Computed values

Calculations on ordered Sn0.6Ge0.4 (Cm) with PET-MAD-S 1.6 (machine-learned potential) yield an energy of formation of 0.3 eV/atom.

Calculations on Zr3Ti5Co2Ag6 (I4mm) with MACE-MPA-0 (machine-learned potential) yield an energy of formation of -0.1 eV/atom.

Calculations on BiAs3Se6 (P2_1/m) with PET-MAD-S 1.6 (machine-learned potential) yield an energy of formation of -0.2 eV/atom.

With AM05, we obtain for SrCaRuCuZn6 (Cm) (remark: doubtful: it includes the strain energy of another functional's geometry) an energy of formation of 0.0 eV/atom.

With GGA-PBEsol, we obtain for In4GaScN6 (Pmm2) an energy of formation of -0.4 eV/atom.

With GGA-PBEsol, we obtain for Mg2Zn3Se2Te3 (R3m) an energy of formation of -0.7 eV/atom.

Calculations on Pd8SbSe2 (C2/m) with GGA-PBEsol yield an energy of formation of -0.3 eV/atom.

Calculations on V2Ni10AsP (I4/mmm) with MACE-MPA-0 (machine-learned potential) yield an energy of formation of -0.3 eV/atom.

Calculations on ZnSbI (Cmcm) with r2SCAN+D3(BJ) yield an energy of formation of -0.5 eV/atom.

Calculations on BaPbCa2SbBiS (I4mm) with MACE-MPA-0 (machine-learned potential) yield an energy of formation of -1.0 eV/atom.

With PET-OMat-S (machine-learned potential), we obtain for Y4RuPt3 (P4/mmm) an energy of formation of -1.0 eV/atom.

With HSE, we obtain for BaSrNiF6 (P3m1) an energy of formation of -3.5 eV/atom.

Calculations on HfZr2Rh2NiAl3 (Amm2) with GGA-PBEsol yield an energy of formation of -0.8 eV/atom.

With r2SCAN+rVV10, we obtain for Sc6Rh5Ge (Immm) an energy of formation of -1.0 eV/atom.

Calculations on AgIBr2 (C2/m) with SevenNet-0+D3(BJ) (machine-learned potential) (remark: doubtful: it relaxed to a cell whose proportions differ from the given one's by over 8%) yield an energy of formation of -0.5 eV/atom.

Calculations on Ca2PdH4 (I4/mmm) with PET-OMAD-S (machine-learned potential) yield an energy of formation of -0.6 eV/atom.

Calculations on MnFe4Pt4Ni (P4mm) with SevenNet-0 (machine-learned potential) (remark: not the ground state) yield an energy of formation of -0.1 eV/atom.

Calculations on IrNi5Zn4 (P4/mmm) with HSE (remark: doubtful: it includes the strain energy of another functional's geometry) yield an energy of formation of -0.1 eV/atom.

Calculations on Sc3Ir2In3 (P-62m) with HSE (remark: doubtful: it includes the strain energy of another functional's geometry) yield an energy of formation of -0.8 eV/atom.

With PET-MAD-S 1.6 (machine-learned potential), we obtain for BSi2As (I-42d) an energy of formation of -0.1 eV/atom.

With r²SCAN, we obtain for KInH (R-3m) (remark: doubtful: it includes the strain energy of another functional's geometry) an energy of formation of -0.3 eV/atom.

Calculations on Fe2Rh6B (Fm-3m) with GGA-PBEsol yield an energy of formation of -0.1 eV/atom.

With rVV10, we obtain for a two-dimensional crystal of Mn2Ga2Se5 (P-3m1) (1 ML) (remark: not the ground state) an energy of formation of -0.4 eV/atom.

With r²SCAN, we obtain for Ca3PdNi (P21/m) an energy of formation of -0.3 eV/atom.

Calculations on ordered Mo0.125W0.875N (Imm2) with r²SCAN yield an energy of formation of -0.3 eV/atom.

With rev-vdW-DF2, we obtain for BaSrPt2Sn6 (Amm2) (remark: doubtful: it includes the strain energy of another functional's geometry) an energy of formation of -0.7 eV/atom.

Calculations on AlInGaTe3 (C2/m) with GGA-PBEsol yield an energy of formation of -0.3 eV/atom.

With r²SCAN, we obtain for HfV2SnS8 (Pm) (remark: doubtful: it includes the strain energy of another functional's geometry) an energy of formation of -1.0 eV/atom.

With r²SCAN, we obtain for WMoS2Se2 (C2/m) (remark: doubtful: it includes the strain energy of another functional's geometry) an energy of formation of -0.8 eV/atom.

With PET-OMat-S+D3(BJ) (machine-learned potential), we obtain for Au2N4TeSe (P1) (remark: doubtful: it relaxed to a cell whose proportions differ from the given one's by over 8%) an energy of formation of 0.0 eV/atom.

Calculations on La6SbAs5 (C2/m) with GGA-PBEsol yield an energy of formation of -1.5 eV/atom.

With rMS-RPBEl, we obtain for Ti3Ir (Fm-3m) (remark: doubtful: it includes the strain energy of another functional's geometry) an energy of formation of -0.5 eV/atom.